DFT results

Task: estimate the PBEsol result for hexagonal RuNi<sub>2</sub>Cu (P-6m2, no. 187) (ε<sub>biax</sub> = +1% in the (11-20) plane, all other strains zero).
Answer: lowest q = 0 optical phonon frequency ν<sub>opt</sub> (minus sign if imaginary) 93.08 cm-1

Task: estimate the PBEsol result for trigonal yttrium(III) sulfide (P-3m1, no. 164).
Answer: lowest q = 0 optical phonon frequency ν<sub>opt</sub> (minus sign if imaginary) 91.05 cm-1

Task: estimate the PET-OMat-S (machine-learned potential) result for tetragonal CaRu<sub>2</sub>P<sub>2</sub> (I4/mmm, no. 139) (same cell size and shape as CaCo<sub>2</sub>P<sub>2</sub>).
Answer: lowest q = 0 optical phonon frequency ν<sub>opt</sub> (minus sign if imaginary) 153.4 cm-1

Task: estimate the N12 result for tetragonal Cs<sub>2</sub>YbCl<sub>4</sub> (I4/mmm, no. 139) (4.5 GPa).
Answer: lowest q = 0 optical phonon frequency ν<sub>opt</sub> (minus sign if imaginary) 51.82 cm-1

Task: estimate the HSE06 result for B2 CoFe (Pm-3m, no. 221) (under biaxial strain of -3% in the (111) plane).
Answer: lowest q = 0 optical phonon frequency ν<sub>opt</sub> (minus sign if imaginary) 268.6 cm-1

Q: What does PBEsol give for rhombohedral ordered Mg<sub>0.25</sub>Cd<sub>0.5</sub>Zn<sub>0.25</sub>O (R3m, no. 160) (shear strain of +5.4% between the [0001] and [11-20] directions)?
A: The lowest q = 0 optical phonon frequency ν<sub>opt</sub> (minus sign if imaginary) is 24.84 cm-1.

Q: What does HSE06 give for YScIn2N4 (I4/mmm)?
A: The lowest q = 0 optical phonon frequency ν<sub>opt</sub> (minus sign if imaginary) is 117.3 cm-1.

Q: What does PBEsol give for tetragonal RbMg<sub>4</sub>P<sub>2</sub>Bi (P4/mmm, no. 123)?
A: The lowest q = 0 optical phonon frequency ν<sub>opt</sub> (minus sign if imaginary) is 23.24 cm-1.

Q: What does r2SCAN give for Bi2Si2O7 (C2/m) (at 12 GPa)?
A: The lowest q = 0 optical phonon frequency ν<sub>opt</sub> (minus sign if imaginary) is 70.17 cm-1, the average ε<sub>∞</sub> is 4.197 and the orientationally averaged refractive index in the long-wavelength limit is 2.049.

Q: What does r2SCAN give for orthorhombic MgZn<sub>2</sub>O<sub>3</sub> (Cmc2<sub>1</sub>, no. 36)?
A: The lowest q = 0 optical phonon frequency ν<sub>opt</sub> (minus sign if imaginary) is 79.86 cm-1, the orientation-averaged phonon thermal conductivity at 300 K is 27.46 W/(m K) and the average κ<sub>L</sub> at 300 K (isotopically pure) is 29.41 W/(m K).

Q: What does HSE06 give for rhombohedral VFeF<sub>6</sub> (R-3, no. 148)?
A: The lowest q = 0 optical phonon frequency ν<sub>opt</sub> (minus sign if imaginary) is 84.42 cm-1.

Task: estimate the PET-OMat-S (machine-learned potential) result for orthorhombic InAl<sub>3</sub>AsBi<sub>3</sub> (Amm2, no. 38) (same cell size and shape as InAl<sub>3</sub>AsSb<sub>3</sub>).
Answer: lowest q = 0 optical phonon frequency ν<sub>opt</sub> (minus sign if imaginary) 15.68 cm-1

Q: What does r2SCAN give for monoclinic Ba<sub>2</sub>N<sub>2</sub>Br (C2/c, no. 15) (-2.4% strain applied along the [100] axis)?
A: The lowest q = 0 optical phonon frequency ν<sub>opt</sub> (minus sign if imaginary) is 60.80 cm-1.

Q: What does PBEsol give for tetragonal TaTiSi<sub>2</sub>As<sub>2</sub> (P4mm, no. 99)?
A: The lowest q = 0 optical phonon frequency ν<sub>opt</sub> (minus sign if imaginary) is 115.2 cm-1, the phonon-induced electrical resistivity parallel to the basal plane at 300 K is 16.59 μΩ cm, the phonon-limited resistivity along the c axis at 300 K is 71.37 μΩ cm, the electron-phonon coupling parameter is 0.298 and the average distance an electron travels between collisions at 300 K is 10.51 nm.

Q: What does LDA give for rhombohedral silver aluminium selenide (R-3m, no. 166)?
A: The lowest q = 0 optical phonon frequency ν<sub>opt</sub> (minus sign if imaginary) is 69.67 cm-1.

Q: What does vdW-DF2 give for HgSiF6 (R-3) (on the lattice of HgGeF6)?
A: The lowest q = 0 optical phonon frequency ν<sub>opt</sub> (minus sign if imaginary) is 91.59 cm-1.

Q: What does r2SCAN give for monoclinic barium orthostannate (P2<sub>1</sub>/m, no. 11) (4 GPa)?
A: The lowest q = 0 optical phonon frequency ν<sub>opt</sub> (minus sign if imaginary) is -54.20 cm-1, the average ε<sub>∞</sub> is 3.533 and the orientationally averaged refractive index in the long-wavelength limit is 1.880.

Task: estimate the SevenNet-l3i5 (machine-learned potential) result for monoclinic ordered BaZn<sub>1.5</sub>Cd<sub>0.5</sub>O<sub>3</sub> (C2, no. 5).
Answer: lowest q = 0 optical phonon frequency ν<sub>opt</sub> (minus sign if imaginary) 48.58 cm-1

Task: estimate the r2SCAN result for orthorhombic ordered Ga<sub>0.5</sub>Al<sub>0.5</sub>As<sub>0.5</sub>Sb<sub>0.5</sub> (Pmc2<sub>1</sub>, no. 26) (under biaxial strain of -0.5% in the (100) plane).
Answer: lowest q = 0 optical phonon frequency ν<sub>opt</sub> (minus sign if imaginary) 53.08 cm-1

Task: estimate the PBEsol result for rhombohedral ordered SrS<sub>0.5</sub>Se<sub>0.5</sub> (R3m, no. 160).
Answer: lowest q = 0 optical phonon frequency ν<sub>opt</sub> (minus sign if imaginary) 94.89 cm-1, orientation-averaged phonon thermal conductivity at 300 K 4.609 W/(m K), phonon thermal conductivity perpendicular to the c-axis at 300 K 4.804 W/(m K), κ<sub>L</sub> along the c axis at 300 K 4.220 W/(m K) and average κ<sub>L</sub> at 300 K (isotopically pure) 4.688 W/(m K)

Task: estimate the PET-OMat-S (machine-learned potential) result for orthorhombic NbWSiP (Imm2, no. 44).
Answer: lowest q = 0 optical phonon frequency ν<sub>opt</sub> (minus sign if imaginary) 158.1 cm-1

Q: What does PBEsol give for tetragonal Pt<sub>3</sub>RhCu<sub>2</sub>Al<sub>6</sub> (I4mm, no. 107) (under biaxial strain of +1% in the (001) plane)?
A: The lowest q = 0 optical phonon frequency ν<sub>opt</sub> (minus sign if imaginary) is 36.77 cm-1.

Q: What does PBEsol give for InGa4P5 (R3m) (-1% uniaxial strain along [0001])?
A: The lowest q = 0 optical phonon frequency ν<sub>opt</sub> (minus sign if imaginary) is 46.51 cm-1.

Task: estimate the r2SCAN result for tetragonal LiZn<sub>2</sub>ScSe<sub>4</sub> (I-42m, no. 121).
Answer: lowest q = 0 optical phonon frequency ν<sub>opt</sub> (minus sign if imaginary) 70.85 cm-1, average ε<sub>∞</sub> 5.669, orientationally averaged refractive index in the long-wavelength limit 2.381 and birefringence Δn (n<sub>e</sub> − n<sub>o</sub>) 0.065

Q: What does GAM give for tetragonal Ca<sub>2</sub>SiTe<sub>4</sub> (I-42m, no. 121)?
A: The lowest q = 0 optical phonon frequency ν<sub>opt</sub> (minus sign if imaginary) is 22.37 cm-1, the average ε<sub>∞</sub> is 4.815 and the orientationally averaged refractive index in the long-wavelength limit is 2.194.

Task: estimate the BEEF-vdW result for tetragonal niobium digermanide (I4/mmm, no. 139).
Answer: lowest q = 0 optical phonon frequency ν<sub>opt</sub> (minus sign if imaginary) 155.3 cm-1

Q: What does r2SCAN give for Mg2SnSiP4 (I-4)?
A: The lowest q = 0 optical phonon frequency ν<sub>opt</sub> (minus sign if imaginary) is 110.4 cm-1, the orientation-averaged phonon thermal conductivity at 300 K is 16.78 W/(m K), the phonon thermal conductivity perpendicular to the c-axis at 300 K is 16.89 W/(m K), the κ<sub>L</sub> along the c axis at 300 K is 16.56 W/(m K) and the average κ<sub>L</sub> at 300 K (isotopically pure) is 17.58 W/(m K).

Task: estimate the PET-OMat-S (machine-learned potential) result for tetragonal RhPt<sub>3</sub>Zn<sub>4</sub> (P4/mmm, no. 123).
Answer: lowest q = 0 optical phonon frequency ν<sub>opt</sub> (minus sign if imaginary) 65.57 cm-1

Task: estimate the r²SCAN+D3(BJ) result for rhombohedral boron monoselenide (R-3m, no. 166) (under biaxial strain of +1.6% in the (0001) plane).
Answer: lowest q = 0 optical phonon frequency ν<sub>opt</sub> (minus sign if imaginary) 131.5 cm-1, orientation-averaged phonon thermal conductivity at 300 K 64.25 W/(m K), phonon thermal conductivity perpendicular to the c-axis at 300 K 94.76 W/(m K) and average κ<sub>L</sub> at 300 K (isotopically pure) 127.7 W/(m K)

Task: estimate the HISS result for rhombohedral Ta<sub>5</sub>Si (R-3m, no. 166) (remark: doubtful: the cells may differ in a second way, such as a distortion that only some of them made, so their differences needn't come from the stated change).
Answer: lowest q = 0 optical phonon frequency ν<sub>opt</sub> (minus sign if imaginary) -94.64 cm-1

Task: estimate the MACE-MPA-0 (machine-learned potential) result for rhombohedral aluminum monoxycarbide (R-3m, no. 166).
Answer: lowest q = 0 optical phonon frequency ν<sub>opt</sub> (minus sign if imaginary) 129.8 cm-1

Task: estimate the r²SCAN+D3(BJ)-ATM result for tetragonal LaAgOSe (P4/nmm, no. 129) (-2% strain applied along the [001] axis).
Answer: lowest q = 0 optical phonon frequency ν<sub>opt</sub> (minus sign if imaginary) 47.75 cm-1, average ε<sub>∞</sub> 6.798 and orientationally averaged refractive index in the long-wavelength limit 2.607